{"compound": "cuprite (cuprous oxide)", "system": "ε_biax = +0.8% in the (110) plane", "method": "rigid-ion Morse (force field)", "lowest optical phonon frequency at Γ (imaginary shown as negative) [1/cm]": -31.25}
{"compound": "antimony telluride", "system": "2D sheet", "method": "MACE-MPA-0 (machine-learned potential)", "lowest optical phonon frequency at Γ (imaginary shown as negative) [1/cm]": 46.49}
{"compound": "Mn3Co3Ni2N2 (manganese cobalt nickel nitride)", "space_group": "P-4m2", "method": "PET-OMat-S (machine-learned potential)", "lowest optical phonon frequency at Γ (imaginary shown as negative) [1/cm]": 103.6}
{"compound": "Li4AsH", "space_group": "I41/a", "method": "r2SCAN+D4", "lowest optical phonon frequency at Γ (imaginary shown as negative) [1/cm]": 90.26, "mean clamped-ion dielectric constant": 6.082, "direction-averaged n(0)": 2.466}
{"compound": "ScIn2BN4", "space_group": "P3m1", "method": "MACE-MPA-0 (machine-learned potential)", "lowest optical phonon frequency at Γ (imaginary shown as negative) [1/cm]": -225.4}
{"compound": "InSbSe2Te", "system": "2D sheet, constrained to the BiSbSe2Te lattice", "method": "PBEsol", "lowest optical phonon frequency at Γ (imaginary shown as negative) [1/cm]": 25.05}
{"compound": "SnGeO4", "space_group": "Cmmm", "system": "ε_[010] = +0.75%, uniaxial", "method": "rigid-ion Morse (force field)", "lowest optical phonon frequency at Γ (imaginary shown as negative) [1/cm]": 162.2}
{"compound": "2H-tin disulfide", "system": "+1% biaxial strain in (0001), no Poisson relaxation", "method": "MACE-MPA-0+D3(BJ) (machine-learned potential)", "lowest optical phonon frequency at Γ (imaginary shown as negative) [1/cm]": 198.6}
{"compound": "tetragonal BaTiO3", "space_group": "P4mm", "system": "on the lattice of PbTiO3", "method": "PBEsol", "lowest optical phonon frequency at Γ (imaginary shown as negative) [1/cm]": 171.8, "mean clamped-ion dielectric constant": 5.968, "direction-averaged n(0)": 2.443, "Δn (n_e − n_o)": -0.206, "observed": "unstrained BaTiO3 (P4mm): electronic permittivity 5.4, refractive index 2.365 (at 546 nm), size of the birefringence 0.064 (single crystal, at 600 nm)"}
{"compound": "TaFeSb (tantalum iron antimonide)", "space_group": "F-43m", "system": "constrained to the VFeSb lattice", "method": "PBE", "lowest optical phonon frequency at Γ (imaginary shown as negative) [1/cm]": 205.4}
{"compound": "RhAgCd2", "space_group": "Fm-3m", "method": "PBE", "lowest optical phonon frequency at Γ (imaginary shown as negative) [1/cm]": 102.4}
{"compound": "MoAg", "space_group": "Cmmm", "system": "+1% biaxial strain in the (100) plane", "method": "PBE", "lowest optical phonon frequency at Γ (imaginary shown as negative) [1/cm]": 72.50}
{"compound": "PbTaO3 (lead tantalum oxide)", "space_group": "Pm-3m", "method": "optB88-vdW", "lowest optical phonon frequency at Γ (imaginary shown as negative) [1/cm]": 63.76}
{"compound": "PZT 50/50", "space_group": "P21/c", "method": "SevenNet-0+D3(BJ) (machine-learned potential)", "lowest optical phonon frequency at Γ (imaginary shown as negative) [1/cm]": -194.8}
{"compound": "vacancy-ordered double perovskite potassium hexabromoplatinate(IV)", "space_group": "Fm-3m", "system": "ε_biax = +3% in the (001) plane", "method": "LDA", "lowest optical phonon frequency at Γ (imaginary shown as negative) [1/cm]": -40.80}
{"compound": "TaN", "space_group": "P63/mmc", "system": "-1.5% biaxial strain in the (0001) plane", "method": "r2SCAN", "lowest optical phonon frequency at Γ (imaginary shown as negative) [1/cm]": 147.7}
{"compound": "Hf2GeSiO8", "space_group": "I-4", "method": "SevenNet-0 (machine-learned potential)", "lowest optical phonon frequency at Γ (imaginary shown as negative) [1/cm]": 119.3}
{"compound": "In4Se3S", "space_group": "P3m1", "method": "PBE+D3(BJ)", "lowest optical phonon frequency at Γ (imaginary shown as negative) [1/cm]": 15.91}
{"compound": "BaCaOS", "space_group": "Cmcm", "method": "PBEsol", "lowest optical phonon frequency at Γ (imaginary shown as negative) [1/cm]": -96.06, "mean clamped-ion dielectric constant": 4.767, "direction-averaged n(0)": 2.183}
{"compound": "GeZrO4", "space_group": "Cmmm", "method": "SevenNet-0 (machine-learned potential)", "lowest optical phonon frequency at Γ (imaginary shown as negative) [1/cm]": 134.7}
{"compound": "AlB5N3Sb3", "space_group": "C2", "method": "PET-OMat-S+D3(BJ) (machine-learned potential)", "lowest optical phonon frequency at Γ (imaginary shown as negative) [1/cm]": -134.2}
{"compound": "BaTiTe2H2", "space_group": "Pmm2", "system": "+2.25% biaxial strain in the (100) plane", "method": "SevenNet-0 (machine-learned potential)", "lowest optical phonon frequency at Γ (imaginary shown as negative) [1/cm]": -84.42}
{"compound": "MgPbO2 (magnesium lead oxide)", "space_group": "P4mm", "method": "vdW-DF-cx", "remark": "doubtful: it relaxed to a cell whose proportions differ from the given one's by over 8%", "lowest optical phonon frequency at Γ (imaginary shown as negative) [1/cm]": 186.2}
{"compound": "Al4PAs3", "space_group": "R3m", "system": "ε_biax = +1.5% in the (0001) plane", "method": "PBEsol", "lowest optical phonon frequency at Γ (imaginary shown as negative) [1/cm]": 59.74, "mean clamped-ion dielectric constant": 9.343, "direction-averaged n(0)": 3.057}